Computed values

Crystal, Space group, Functional, Remark, Ratio of bulk to shear moduli (K/G), Longitudinal acoustic velocity [km/s], Transverse acoustic velocity [km/s], Average sound velocity [km/s], Debye characteristic temperature [K], Minimum lattice thermal conductivity κ_min [W/m-K]
rhombohedral B6CaCo12, R-3m, r²SCAN, "metallic, and in good metals electrons carry most of the heat", 1.87, 7.00, 3.91, 4.36, 605, 1.8
orthorhombic Co6LaZn6, Immm, r²SCAN, "metallic, and in good metals electrons carry most of the heat", 2.50, 4.71, 2.41, 2.70, 333, 0.91